{"compound": "Ba2SrPd4Sb3", "space_group": "P-4m2", "method": "r²SCAN+rVV10", "ratio of absorption cross-section to particle volume for a small sphere suspended in water at wavelengths of 400 to 700 nm [μm²/μm³]": 18, "ratio of absorption cross-section to particle volume for a small sphere suspended in water at wavelengths of 700 to 1350 nm [μm²/μm³]": 7.6}